bulk HfF4 [C2/c], etch reaction HfF4(s) + 4 C2H6(g) → Hf(C2H5)4(g) + 4 HF(g) by r²SCAN+rVV10 => overall reaction energy per atom removed 12.88 eV
α-AlF3(01-12) decorated with a single added AlF3 unit, reaction Al* + 3 F* + SiI4(g) → AlF2I(g) + SiFI3(g) at the added Al atom (originally bonded to 5 F), 1.92 nm² surface cell by ωB97M-V//r²SCAN+rVV10 (remark: r2SCAN+rVV10 missed its lab check on which materials etch) => overall reaction energy per atom removed 3.06 eV
surface-fluorinated α-Al2O3(0001), 15.3 F nm⁻², reaction Al* + 3 F* + CH3COOH(g) → Al vacancy + AlF2(CH3COO)(g) + HF(g) at a top Al atom (originally bonded to 3 O and 3 F), 1.37 nm² surface cell by ωB97M-V//r²SCAN+rVV10 (remark: r2SCAN+rVV10 missed its lab check on which materials etch) => overall reaction energy per atom removed 4.19 eV
amorphous HfF4, reaction Hf* + 4 F* + 2 HI(g) → Hf vacancy + HfF2I2(g) + 2 HF(g) at a top Hf atom (originally bonded to 6 F), 1.39 nm² cell by r²SCAN+rVV10 (remark: this method missed its lab check on which materials etch; one site of one small amorphous model) => overall reaction energy per atom removed 3.64 eV
fluorinated (10-10)-oriented wurtzite ZnO, fluorine areal density 11.9×10¹⁴ cm⁻², reaction Zn* + 2 F* + 2 CH3CN(g) → Zn vacancy + ZnF2(CH3CN)2(g) at a top Zn atom (originally bonded to 4 F and 1 O), 1.34 nm² surface cell by ωB97M-V//r²SCAN+rVV10 (remark: not checked against measurements; the surface is metastable, as it has a lower form) => overall reaction energy per atom removed 1.56 eV
fluorinated m-HfO2(-111) with 18.3 F/nm², reaction Hf* + 4 F* + CH3OH(g) → Hf vacancy + HfF3(OCH3)(g) + HF(g) at a top Hf atom (originally bonded to already come out onto the surface, 6.3 Å from its site, and has 6 F), reconstructed surface, 1.31 nm² cell by RPBE//r²SCAN+rVV10 (remark: r2SCAN+rVV10 missed its lab check on which materials etch; the surface has many rebuilt forms, and lower ones may exist; the surface is metastable, as it has a lower form) => overall reaction energy per atom removed 1.46 eV
InF3(01-12), reaction In* + 3 F* + 2 Ga(NMe2)3(g) → In vacancy + InF(NMe2)2(g) + 2 GaF(NMe2)2(g) at a top In atom (originally bonded to 6 F), 1.17 nm² cell by HSE06-D3(BJ)//r²SCAN+rVV10 (remark: r2SCAN+rVV10 missed its lab check on which materials etch) => overall reaction energy per atom removed 4.34 eV
(-111)-oriented β-ZrF4 surface, reaction Zr* + 4 F* + 3 SiBr4(g) → Zr vacancy + ZrFBr3(g) + 3 SiFBr3(g) at a top Zr atom (originally bonded to 6 F), 1.80 nm² surface cell by RPBE//r²SCAN+rVV10 (remark: r2SCAN+rVV10 missed its lab check on which materials etch) => overall reaction energy per atom removed -0.14 eV